DFT results

| compound | case | method | smallest distance between an tin atom and any molybdenum atom [Å] | tin solute charge by Bader partitioning [e] | Δδ_n (normal expansion, relative to clean GB) [Å] |
|---|---|---|---|---|---|
| solute Sn at the Σ11 (113) [11̄0] symmetric tilt boundary of a bcc Mo bicrystal | dopant on Mo site, 3.04 dopant atoms/nm² | r²SCAN | 2.80 | -0.10 | 0.11 |